First-principles data

Calculations on tetragonal Gd₂Zn₂In (P4/mbm) with MACE-MPA-0 (machine-learned potential) yield a formation energy from the elements of -0.4 eV atom⁻¹.
With PET-MAD-S 1.6+D3(BJ) (machine-learned potential), we obtain for CsKTl2Se4 (I422) (I422 order with 33% unlike pairs) a formation energy from the elements of -0.8 eV atom⁻¹.
With r2SCAN, we obtain for monoclinic Hg₃BiI₃ (Pm) a formation energy from the elements of -0.3 eV atom⁻¹.
With PBEsol, we obtain for CaLu2ZrO6 (R3) a formation energy from the elements of -3.5 eV atom⁻¹.
With r2SCAN+D3(BJ), we obtain for monoclinic Al₂TeSe₄ (C2/m) a formation energy from the elements of -0.7 eV atom⁻¹.
Calculations on IrSnSe4 (P2/m) with SCAN (remark: doubtful: it includes the strain energy of another functional's geometry) yield a formation energy from the elements of -0.4 eV atom⁻¹.
With PBEsol, we obtain for PbSn2Se3 (Immm) a formation energy from the elements of -0.5 eV atom⁻¹.
Calculations on TaAg5Zn4 (P4/mmm) with MACE-MPA-0 (machine-learned potential) yield a formation energy from the elements of 0.0 eV atom⁻¹.
With mBEEF, we obtain for rhombohedral Mg₄Rh₂CoAu (R-3m) (remark: doubtful: it includes the strain energy of another functional's geometry) a formation energy from the elements of -0.5 eV atom⁻¹.
Calculations on tetragonal K₃SiH₇ (P4/mbm) with PET-MAD-S 1.6 (machine-learned potential) yield a formation energy from the elements of -0.2 eV atom⁻¹.
Calculations on monoclinic CsTlIn₂ICl₃ (Pm) with LDA (remark: doubtful: it includes the strain energy of another functional's geometry) yield a formation energy from the elements of -1.1 eV atom⁻¹.
Calculations on cubic Ti₆Ga₂Se (Fm-3m) with HSE06 yield a formation energy from the elements of -0.4 eV atom⁻¹.
With r2SCAN, we obtain for rhombohedral La₂NiCdO₆ (R-3) a formation energy from the elements of -2.5 eV atom⁻¹.
With PBEsol, we obtain for fergusonite yttrium orthoniobate a formation energy from the elements of -3.3 eV atom⁻¹.
With MACE-MPA-0 (machine-learned potential), we obtain for trigonal Mo₂Sn₃S₆Se₄ (P3m1) (remark: doubtful: it includes the strain energy of another functional's geometry) a formation energy from the elements of -0.3 eV atom⁻¹.
Calculations on monoclinic CaMnCl₅ (C2/c) with MACE-MPA-0 (machine-learned potential) yield a formation energy from the elements of -1.6 eV atom⁻¹.
With AM05, we obtain for tetragonal CaIn₂Sb (P4/mmm) (remark: doubtful: it includes the strain energy of another functional's geometry) a formation energy from the elements of -0.4 eV atom⁻¹.
With PBEsol, we obtain for trigonal Rb₂Li₄UO₆ (P-3m1) a formation energy from the elements of -2.2 eV atom⁻¹.
Calculations on Al3Mo2Cu (P4/mmm) with PET-OMat-S (machine-learned potential) yield a formation energy from the elements of -0.1 eV atom⁻¹.
With LDA, we obtain for tetragonal ZrTiMn₂Co₂ (P-4m2) (remark: doubtful: it includes the strain energy of another functional's geometry) a formation energy from the elements of -0.3 eV atom⁻¹.
Calculations on monoclinic AgI₄ (C2/m) with rev-vdW-DF2 yield a formation energy from the elements of -0.4 eV atom⁻¹.
Calculations on BaPd2 (P6/mmm) with RPA@r2SCAN (remark: doubtful: it includes the strain energy of another functional's geometry) yield a formation energy from the elements of -0.5 eV atom⁻¹.
Calculations on AgCu3Al3 (R3m) with MACE-MPA-0 (machine-learned potential) yield a formation energy from the elements of 0.0 eV atom⁻¹.
With TM, we obtain for orthorhombic Pt₅Zn₃ (Cmmm) (remark: doubtful: it includes the strain energy of another functional's geometry) a formation energy from the elements of -0.4 eV atom⁻¹.
Calculations on Pt4Ni3Sn (I4/mmm) (spins ferromagnetic) with LDA (remark: doubtful: it includes the strain energy of another functional's geometry) yield a formation energy from the elements of -0.2 eV atom⁻¹.
Calculations on triclinic NbMoWPt₂Si₆ (P1) (P1 ordering, 0% unlike pairs) with optB88-vdW (remark: doubtful: it includes the strain energy of another functional's geometry) yield a formation energy from the elements of -0.1 eV atom⁻¹.
With r2SCAN, we obtain for orthorhombic NbWO₄ (Cmmm) a formation energy from the elements of -2.4 eV atom⁻¹.
With MACE-MPA-0 (machine-learned potential), we obtain for orthorhombic Cu₂SiTe₃ (Imm2) a formation energy from the elements of -0.1 eV atom⁻¹.
Calculations on monoclinic InAlBSb₃ (Cm) (Cm ordering, 57% unlike pairs) with PET-OMat-S (machine-learned potential) yield a formation energy from the elements of 0.2 eV atom⁻¹.
Calculations on monoclinic IrPd₂NiSi₄ (Pm) with LDA (remark: doubtful: it includes the strain energy of another functional's geometry) yield a formation energy from the elements of -0.6 eV atom⁻¹.
Calculations on Sn2Ge3S5 (Immm) with HSE06 (remark: doubtful: it includes the strain energy of another functional's geometry) yield a formation energy from the elements of -0.2 eV atom⁻¹.
Calculations on Pb2H4O2SSe (Pc) with mBEEF (remark: doubtful: it includes the strain energy of another functional's geometry) yield a formation energy from the elements of -0.3 eV atom⁻¹.